[r2SCAN meta-GGA] Sr2Ir5Zn12 intermetallic in R-3m: magnetic moment per atom = 0.0 μ_B/atom
[r2SCAN+U shifted to the HSE06 gap] Ac2CdMnO6 (actinium cadmium manganese oxide) in C2/m: refractive index n (λ → ∞) = 2.26, electronic part of the relative permittivity (ε_el) = 5.09, refractive index n (λ = 589 nm) = 2.35, long-wavelength Δn = 0.034, optical birefringence at 589 nm = 0.040, constringence = 16
[r2SCAN+rVV10] C15H24N2O4 in P1: electron occupation of the 2p subshell per nitrogen atom = 3.9, DOS-weighted average of E − E_VBM over occupied N 2p states = -6.95 eV
[r2SCAN meta-GGA] LaIrInGa4 intermetallic in P4/mmm: PDOS(E_F) of gallium 4p orbitals per eV per atom of Ga = 0.21
[r2SCAN meta-GGA] MgPd2 intermetallic in C2/m: stiffness matrix element C46 = -9.2 GPa
[r2SCAN meta-GGA] ScPt9Al2 intermetallic in P4/mmm (remark: metallic, and in good metals electrons carry most of the heat): K/G = 2.49, speed of sound (longitudinal) = 4.63 km/s, sound velocity v_T (shear mode) = 2.36 km/s, mean sound speed = 2.65 km/s, Debye temperature (Θ_D) = 319 K, lower limit of lattice thermal conductivity = 0.85 W/mK
[r2SCAN meta-GGA] YNiCuIn intermetallic in F-43m: reflectivity (450 nm) = 34 %, reflectivity (550 nm) = 57 %, reflectivity (633 nm) = 63 %, reflectivity (650 nm) = 64 %
[r2SCAN+rVV10] K4SiS4 in P42/nmc: closest Si–S contact distance = 2.14 Å, closest K–S contact distance = 3.18 Å